With MS0, we obtain for trigonal Al3AsSb2 (P3m1, no. 156) a hole conductivity effective mass (directional harmonic mean) of 0.237 mₑ.
With DFT (LDA), we obtain for monoclinic Cu2ZnSiSSe3 (Cm, no. 8) a hole conductivity effective mass (directional harmonic mean) of 0.258 mₑ.
With MGGAC, we obtain for cubic NaLaAuSb (F-43m, no. 216) a hole conductivity effective mass (directional harmonic mean) of 0.376 mₑ.
With DFT (PBEsol), we obtain for trigonal RbPtO6I (P312, no. 149) (remark: doubtful: two programs disagree under PBEsol) a hole conductivity effective mass (directional harmonic mean) of 6.321 mₑ.
With EV93, we obtain for trigonal Cd2HgSeTe2 (P3m1, no. 156) a hole conductivity effective mass (directional harmonic mean) of 0.132 mₑ.
With DFT (LDA), we obtain for monoclinic PbTaNbO6 (Cm, no. 8) a hole conductivity effective mass (directional harmonic mean) of 0.701 mₑ.
Calculations on orthorhombic BaO4Br2 (Ccce, no. 68) with rMGGAC yield a hole conductivity effective mass (directional harmonic mean) of 2.069 mₑ.
With DFT (LDA), we obtain for tetragonal Zn3WN4 (I-42m, no. 121) (remark: doubtful) a hole conductivity effective mass (directional harmonic mean) of 0.839 mₑ.
Calculations on GaB3N2P2 (Imm2) with GFN1-xTB (tight binding) (remark: doubtful) yield a hole conductivity effective mass (directional harmonic mean) of 0.833 mₑ.
Calculations on tetragonal MgYNS (P4/mmm, no. 123) with WC yield a hole conductivity effective mass (directional harmonic mean) of 0.334 mₑ.
With DFT (LDA), we obtain for Sr3Sc2O6 (I4/mmm) a hole conductivity effective mass (directional harmonic mean) of 1.262 mₑ.
Calculations on trigonal SrSbAsO6 (P312, no. 149) with DFT (r2SCAN) (remark: doubtful) yield a hole conductivity effective mass (directional harmonic mean) of 4.453 mₑ.
With rMS-RPBEl, we obtain for trigonal Cd2HgZnSe4 (P3m1, no. 156) a hole conductivity effective mass (directional harmonic mean) of 0.120 mₑ.
With r2SCAN+D3(BJ)-ATM, we obtain for rhombohedral BeZn4Te5 (R3m, no. 160) a hole conductivity effective mass (directional harmonic mean) of 0.262 mₑ.
Calculations on tetragonal Ca2MoSeO8 (I-4, no. 82) with TASK (remark: doubtful) yield a hole conductivity effective mass (directional harmonic mean) of 5.061 mₑ.
With DFT (r2SCAN), we obtain for triclinic CaMg3Ta2N6 (P1, no. 1) (remark: doubtful) a hole conductivity effective mass (directional harmonic mean) of 2.465 mₑ.
With DFT (PBEsol), we obtain for Rb3AlGa2O6 (C2/m) a hole conductivity effective mass (directional harmonic mean) of 1.120 mₑ, a G_H of 62.18 GPa, a Young's modulus (Voigt–Reuss–Hill average) of 158.8 GPa, an isotropic Poisson ratio (VRH) of 0.277 and a speed of sound (longitudinal, polycrystalline) of 5.970 km s⁻¹.
With SCAN+rVV10, we obtain for KSiH3 (P21/m) a hole conductivity effective mass (directional harmonic mean) of 1.401 mₑ.
Calculations on hexagonal Fr6O2IBr (P-6m2, no. 187) with DFT (r2SCAN) (remark: doubtful) yield a hole conductivity effective mass (directional harmonic mean) of 4.191 mₑ.
With DFT (LDA), we obtain for tetragonal Ag2CdSiSe4 (I-42m, no. 121) (remark: doubtful) a hole conductivity effective mass (directional harmonic mean) of 0.675 mₑ.
With DFT (LDA), we obtain for rhombohedral TiP2S6 (R3, no. 146) a hole conductivity effective mass (directional harmonic mean) of 1.004 mₑ.
With DFT (LDA), we obtain for rhombohedral Al7PAs5Sb (R3m, no. 160) a hole conductivity effective mass (directional harmonic mean) of 0.300 mₑ.
Calculations on BaAgAuSiSe4 (C2) with DFT (PBEsol) yield a hole conductivity effective mass (directional harmonic mean) of 0.336 mₑ, a G_H of 11.84 GPa, a Young's modulus (Voigt–Reuss–Hill average) of 32.03 GPa, a highest Γ-point phonon frequency of the simulation cell of 411.1 1/cm, a ΔE_mix vs. I222 BaAu2SiSe4 and I222 BaAg2SiSe4 of 1.415 meV per atom and an isotropic Poisson ratio (VRH) of 0.352.
With DFT (r2SCAN), we obtain for monoclinic In2AlGaO6 (Cm, no. 8) (remark: doubtful) a hole conductivity effective mass (directional harmonic mean) of 1.585 mₑ.
With DFT (r2SCAN), we obtain for monoclinic ScVO4 (C2/m, no. 12) (remark: doubtful: two programs disagree under PBEsol) a hole conductivity effective mass (directional harmonic mean) of 2.935 mₑ.
With WC, we obtain for triclinic NaLi5Cl3Br3 (P1, no. 1) (remark: doubtful) a hole conductivity effective mass (directional harmonic mean) of 1.786 mₑ.
With DFT (PBEsol), we obtain for ZnSiN2 (R3m) a hole conductivity effective mass (directional harmonic mean) of 0.580 mₑ, a G_H of 92.95 GPa, a Young's modulus (Voigt–Reuss–Hill average) of 239.1 GPa, an elastic modulus C11 of 336.6 GPa and an elastic modulus C12 of 123.2 GPa.
With DFT (LDA), we obtain for Ca3MgSe4 (Imm2) a hole conductivity effective mass (directional harmonic mean) of 0.360 mₑ.
Calculations on monoclinic HgIn2Te3Se (Cm, no. 8) with HSE12 yield a hole conductivity effective mass (directional harmonic mean) of 0.297 mₑ, a G_H of 15.79 GPa, a Young's modulus (Voigt–Reuss–Hill average) of 40.18 GPa, a highest Γ-point phonon frequency of the simulation cell of 197.0 1/cm, a ΔE_mix vs. P-42m HgIn2Se4 and P-42m HgIn2Te4 of 6.617 meV per atom and an isotropic Poisson ratio (VRH) of 0.272.
With DFT (r2SCAN), we obtain for Ba4Sr2ZrO8 (I4/mmm) (remark: doubtful) a hole conductivity effective mass (directional harmonic mean) of 0.950 mₑ.
Calculations on rhombohedral TiSn3S5Se3 (R3m, no. 160) with DFT (r2SCAN) yield a hole conductivity effective mass (directional harmonic mean) of 0.652 mₑ.
Calculations on cubic Li2AuBr (Fm-3m, no. 225) with vdW-DF-cx (remark: doubtful: the gap is so narrow that the bands may be inverted) yield a hole conductivity effective mass (directional harmonic mean) of 0.109 mₑ.